DFT results

At the HSE06 on r²SCAN geometries level, an O atom (bonded to 2 Ga and 1 Zn; to 2 Ga and 2 Zn without the defect; 2.70 Å from the defect) at an O vacancy (charge +2; the missing O was bonded to 2 Ga and 1 Zn; nearest metals Ga at 2.0 Å, Ga at 2.4 Å, Zn at 2.7 Å, Ga at 3.5 Å and Ga at 3.7 Å) in a-GaZnO (Ga:Zn = 1:1) (remark: such values missed their lab check; a learned potential made the glass) shows an oxygen-17 quadrupolar coupling C_Q of 5.23 MHz. At the HSE06 on r²SCAN geometries level, an O atom (bonded to 4 Zn; 3.55 Å from the defect) at an O vacancy with one H 3.4 Å away (charge -1; as H on metal; the missing O was bonded to 1 Ga and 2 Zn; the metals nearest to the vacant site are Zn at 1.6 Å, Zn at 1.7 Å, Zn at 2.1 Å, Zn at 2.2 Å and Zn at 3.3 Å) in amorphous In-Ga-Zn oxide (In:Ga:Zn = 1:1:4) (remark: such values missed their lab check; a learned potential made the glass; it may ionize in a larger cell; metals trap two of the electrons, and in HSE06 such forms are almost never as stable as charge +1; includes a lasting rearrangement of the glass) shows an oxygen-17 quadrupolar coupling C_Q of 2.72 MHz. According to LAK on r²SCAN geometries, an O atom (bonded to 2 In and 1 Ga; to 3 In and 1 Ga without the defect; 3.32 Å from the defect) at interstitial H (charge -1; as a hydroxyl; nearest metals Ga at 2.5 Å, Ga at 2.5 Å, In at 2.6 Å, In at 2.7 Å and In at 2.8 Å) in amorphous phase of In-Ga-Zn-O with 4:1:1 cation stoichiometry (remark: such values missed their lab check; a learned potential made the glass; the structure isn't a minimum in HSE06; metals trap two of the electrons, and in HSE06 such forms are almost never as stable as charge +1) has an oxygen-17 quadrupolar coupling C_Q of 3.66 MHz. At the LAK on r²SCAN geometries level, an O atom (bonded to 1 In, 1 Ga and 1 Zn; to 2 In and 2 Zn without the defect; 3.18 Å from the defect) at an O vacancy (charge +2; the missing O was bonded to 1 In and 2 Ga; nearest metals In at 1.9 Å, Ga at 2.2 Å, Ga at 2.7 Å, Ga at 3.4 Å and Ga at 3.5 Å) in amorphous phase of In-Ga-Zn-O with 3:2:1 cation stoichiometry (remark: such values missed their lab check; a learned potential made the glass; includes a lasting rearrangement of the glass) shows an oxygen-17 quadrupolar coupling C_Q of 4.54 MHz. At the HSE06 on r²SCAN geometries level, an O atom (bonded to 3 Ga at 1.85 to 1.95 Å) (the highest in coupling of 4 such) in amorphous Ga₂O₃ (a-Ga₂O₃) (quenched, defect-free, sample ID 7) (remark: such values missed their lab check; a learned potential made the glass) shows an oxygen-17 quadrupolar coupling C_Q of 6.03 MHz. According to LAK on r²SCAN geometries, an O atom (bonded to 1 Ga and 2 Zn; 3.88 Å from the defect) at interstitial H (charge -1; as a hydroxyl; nearest metals Zn at 2.4 Å, In at 2.4 Å, Zn at 2.4 Å, In at 2.5 Å and Zn at 2.9 Å) in amorphous phase of In-Ga-Zn-O with 5:1:6 cation stoichiometry (remark: such values missed their lab check; a learned potential made the glass; the structure isn't a minimum in HSE06; it may ionize in a larger cell; metals trap two of the electrons, and in HSE06 such forms are almost never as stable as charge +1) has an oxygen-17 quadrupolar coupling C_Q of 5.11 MHz. At the LAK on r²SCAN geometries level, an O atom (bonded to 3 Ga; 3.28 Å from the defect) at interstitial H (charge +1; as a hydroxyl; nearest metals Ga at 2.3 Å, Ga at 2.6 Å, Ga at 2.8 Å, Ga at 2.8 Å and Ga at 2.8 Å) in a-InGaO (In:Ga = 1:5) (remark: such values missed their lab check; a learned potential made the glass) shows an oxygen-17 quadrupolar coupling C_Q of 3.59 MHz. According to HSE06 on r²SCAN geometries, an O atom (bonded to 3 In and 1 Zn; 3.48 Å from the defect) at an O vacancy (charge +2; the missing O was bonded to 1 In and 2 Zn; nearest metals Zn at 2.0 Å, In at 2.0 Å, Zn at 2.1 Å, Ga at 3.5 Å and In at 3.7 Å) in amorphous In-Ga-Zn oxide (In:Ga:Zn = 1:2:1) (remark: such values missed their lab check; a learned potential made the glass; includes a lasting rearrangement of the glass; the sign means little, as η is near 1) has an oxygen-17 quadrupolar coupling C_Q of -2.85 MHz. According to DFT (r2SCAN), an O atom (bonded to 3 Ga; 2.92 Å from the defect) at an O vacancy with one H 2.1 Å away (charge -1; as H on metal; the missing O was bonded to 3 Ga; the metals nearest to the vacant site are Ga at 1.5 Å, Ga at 1.7 Å, Ga at 2.5 Å, Ga at 3.5 Å and Zn at 3.5 Å) in a-GaZnO (Ga:Zn = 5:1) (remark: such values missed their lab check; a learned potential made the glass; metals trap two of the electrons) has an oxygen-17 quadrupolar coupling C_Q of 6.19 MHz and an electric-field-gradient (EFG) asymmetry η of 0.32. At the HSE06 on r²SCAN geometries level, an O atom (bonded to 3 In and 1 Zn at 2.10 to 2.18 Å) in a-InZnO (In:Zn = 5:1) (quenched, defect-free, sample ID 7) (remark: such values missed their lab check; a learned potential made the glass) shows an oxygen-17 quadrupolar coupling C_Q of -2.55 MHz. At the HSE06 on r²SCAN geometries level, an O atom (bonded to 2 In and 2 Zn; 2.22 Å from the defect) at interstitial H (charge -1; as H on metal; nearest metals Zn at 1.7 Å, In at 1.8 Å, Zn at 2.8 Å, Ga at 3.1 Å and In at 3.2 Å) in amorphous phase of In-Ga-Zn-O with 3:1:1 cation stoichiometry (remark: such values missed their lab check; a learned potential made the glass; usually not the lowest form at this charge) shows an oxygen-17 quadrupolar coupling C_Q of 3.08 MHz. According to HSE06 on r²SCAN geometries, an O atom (bonded to 2 In and 1 Zn; to 2 In and 2 Zn without the defect; 2.33 Å from the defect) at an O vacancy holding one H (charge -1; as H on metal; the missing O was bonded to 4 In; nearest metals In at 1.7 Å, In at 1.8 Å, In at 2.2 Å, In at 2.4 Å and Zn at 3.2 Å) in amorphous phase of In-Ga-Zn-O with 5:1:3 cation stoichiometry (remark: such values missed their lab check; a learned potential made the glass; it may ionize in a larger cell; metals trap two of the electrons, and in HSE06 such forms are almost never as stable as charge +1) has an oxygen-17 quadrupolar coupling C_Q of 4.88 MHz. According to DFT (r2SCAN), an O atom (bonded to 2 Ga and 2 Zn at 1.89 to 2.12 Å) in a-GaZnO (Ga:Zn = 1:5) (quenched, defect-free, sample ID 3) (remark: such values missed their lab check; a learned potential made the glass; the sign means little, as η is near 1) has an oxygen-17 quadrupolar coupling C_Q of 2.18 MHz and an electric-field-gradient (EFG) asymmetry η of 0.98. At the DFT (r2SCAN) level, an O atom (bonded to 3 In and 1 Zn at 2.01 to 2.22 Å) in a-InZnO (In:Zn = 2:1) (quenched, defect-free, sample ID 5) (remark: such values missed their lab check; a learned potential made the glass; the sign means little, as η is near 1) shows an oxygen-17 quadrupolar coupling C_Q of -1.84 MHz and an electric-field-gradient (EFG) asymmetry η of 0.93. At the LAK on r²SCAN geometries level, an O atom (bonded to 1 In and 2 Ga; 3.98 Å from the defect) at an O vacancy with two H 3.5 and 4.1 Å away (charge 0; as two H on metals; the missing O was bonded to 1 In and 2 Ga; the metals nearest to the vacant site are Ga at 2.0 Å, In at 2.0 Å, Ga at 2.3 Å, In at 3.0 Å and In at 3.5 Å) in a-InGaO (In:Ga = 1:2) (remark: such values missed their lab check; a learned potential made the glass) shows an oxygen-17 quadrupolar coupling C_Q of 3.45 MHz. At the HSE06 on r²SCAN geometries level, an O atom (bonded to 1 In and 3 Zn; 2.58 Å from the defect) at interstitial H (charge +1; as a hydroxyl; nearest metals Zn at 2.4 Å, Zn at 2.5 Å, In at 2.5 Å, Ga at 2.7 Å and In at 2.7 Å) in amorphous phase of In-Ga-Zn-O with 2:1:3 cation stoichiometry (remark: such values missed their lab check; a learned potential made the glass; includes a lasting rearrangement of the glass) shows an oxygen-17 quadrupolar coupling C_Q of 2.33 MHz. At the DFT (r2SCAN) level, an O atom (bonded to 2 Ga and 1 Zn at 1.81 to 2.04 Å) in amorphous phase of In-Ga-Zn-O with 2:3:1 cation stoichiometry (quenched, defect-free, sample ID 4) (remark: such values missed their lab check; a learned potential made the glass) shows an oxygen-17 quadrupolar coupling C_Q of 4.40 MHz and an electric-field-gradient (EFG) asymmetry η of 0.21. According to HSE06 on r²SCAN geometries, an O atom (bonded to 1 In, 1 Ga and 2 Zn; 2.96 Å from the defect) at an O vacancy holding one H (charge -1; as H on metal; the missing O was bonded to 1 In and 2 Ga; nearest metals Ga at 1.7 Å, Ga at 1.8 Å, In at 2.4 Å, Zn at 2.8 Å and Zn at 3.2 Å) in amorphous InGaZnO₄ (a-InGaZnO₄) (remark: such values missed their lab check; a learned potential made the glass; metals trap two of the electrons, and in HSE06 such forms are almost never as stable as charge +1) has an oxygen-17 quadrupolar coupling C_Q of -1.95 MHz. At the DFT (r2SCAN) level, an O atom (bonded to 2 Ga and 1 Zn at 1.85 to 2.04 Å) in amorphous Ga-Zn oxide (Ga:Zn = 1:2) (defect-free, quenched sample 4) (remark: such values missed their lab check; a learned potential made the glass) shows an oxygen-17 quadrupolar coupling C_Q of 4.94 MHz and an electric-field-gradient (EFG) asymmetry η of 0.39. At the LAK on r²SCAN geometries level, an O atom (bonded to 2 In and 2 Ga; to 2 In and 1 Ga without the defect; 3.14 Å from the defect) at interstitial H (charge -1; as a hydroxyl; nearest metals Ga at 2.4 Å, In at 2.5 Å, In at 2.7 Å, In at 2.7 Å and In at 2.8 Å) in a-InGaO (In:Ga = 2:1) (remark: such values missed their lab check; a learned potential made the glass; metals trap two of the electrons, and in HSE06 such forms are almost never as stable as charge +1; the sign means little, as η is near 1) shows an oxygen-17 quadrupolar coupling C_Q of 3.21 MHz. At the DFT (r2SCAN) level, an O atom (bonded to 3 In and 1 Ga; 2.92 Å from the defect) at an O vacancy (charge 0; the missing O was bonded to 3 In and 1 Ga; nearest metals Ga at 1.6 Å, In at 2.0 Å, In at 2.3 Å, In at 2.7 Å and Ga at 3.4 Å) in a-InGaO (In:Ga = 3:1) (remark: such values missed their lab check; a learned potential made the glass; it may ionize in a larger cell) shows an oxygen-17 quadrupolar coupling C_Q of 1.65 MHz and an electric-field-gradient (EFG) asymmetry η of 0.56. According to DFT (r2SCAN), an O atom (bonded to 2 Ga and 1 Zn at 1.84 to 2.04 Å) in a-GaZnO (Ga:Zn = 2:1) (quenched, defect-free, sample ID 8) (remark: such values missed their lab check; a learned potential made the glass) has an oxygen-17 quadrupolar coupling C_Q of 5.23 MHz and an electric-field-gradient (EFG) asymmetry η of 0.56. At the LAK on r²SCAN geometries level, an O atom (bonded to 3 In and 1 Ga; to 3 In without the defect; 2.24 Å from the defect) at an O vacancy with one H 2.1 Å away (charge -1; as H on metal; the missing O was bonded to 2 In and 1 Ga; the metals nearest to the vacant site are Ga at 1.6 Å, In at 2.0 Å, In at 2.2 Å, In at 3.7 Å and Ga at 3.7 Å) in a-InGaO (In:Ga = 1:1) (remark: such values missed their lab check; a learned potential made the glass; it may ionize in a larger cell; metals trap two of the electrons, and in HSE06 such forms are almost never as stable as charge +1) shows an oxygen-17 quadrupolar coupling C_Q of 2.43 MHz. At the LAK on r²SCAN geometries level, an O atom (bonded to 4 Zn; 3.62 Å from the defect) at an O vacancy holding two H (charge 0; as two H on metals; the missing O was bonded to 4 Zn; nearest metals Zn at 1.9 Å, Zn at 1.9 Å, Zn at 2.3 Å, Zn at 2.4 Å and Zn at 3.1 Å) in amorphous In-Zn oxide (In:Zn = 1:5) (remark: such values missed their lab check; a learned potential made the glass; the sign means little, as η is near 1) shows an oxygen-17 quadrupolar coupling C_Q of -1.30 MHz. According to HSE06 on r²SCAN geometries, an O atom (bonded to 2 In and 2 Zn at 1.99 to 2.21 Å) in amorphous phase of In-Ga-Zn-O with 2:1:1 cation stoichiometry (quenched, defect-free, sample ID 8) (remark: such values missed their lab check; a learned potential made the glass) has an oxygen-17 quadrupolar coupling C_Q of -2.27 MHz. At the DFT (r2SCAN) level, an O atom (bonded to 3 Ga at 1.85 to 1.91 Å) in amorphous phase of In-Ga-Zn-O with 1:4:1 cation stoichiometry (quenched, defect-free, sample ID 8) (remark: such values missed their lab check; a learned potential made the glass) shows an oxygen-17 quadrupolar coupling C_Q of 4.72 MHz and an electric-field-gradient (EFG) asymmetry η of 0.23. According to HSE06 on r²SCAN geometries, an O atom (bonded to 1 In, 1 Ga and 2 Zn; to 1 Ga and 2 Zn without the defect; 2.96 Å from the defect) at an O vacancy holding two H (charge +2; as one H on metal and a hydroxyl; the missing O was bonded to 1 In, 1 Ga and 1 Zn; nearest metals Ga at 1.7 Å, In at 2.3 Å, Zn at 2.4 Å, In at 3.3 Å and Zn at 3.4 Å) in amorphous In-Ga-Zn oxide (In:Ga:Zn = 2:1:2) (remark: such values missed their lab check; a learned potential made the glass) has an oxygen-17 quadrupolar coupling C_Q of -2.40 MHz. At the DFT (r2SCAN) level, an O atom (bonded to 3 In; 3.68 Å from the defect) at interstitial H (charge -1; as a hydroxyl; nearest metals In at 2.6 Å, In at 2.7 Å, In at 2.7 Å, In at 2.9 Å and In at 3.5 Å) in amorphous In₂O₃ (a-In₂O₃) (remark: such values missed their lab check; a learned potential made the glass; it may ionize in a larger cell; metals trap two of the electrons, and in HSE06 such forms are almost never as stable as charge +1; includes a lasting rearrangement of the glass) shows an oxygen-17 quadrupolar coupling C_Q of 5.02 MHz and an electric-field-gradient (EFG) asymmetry η of 0.38.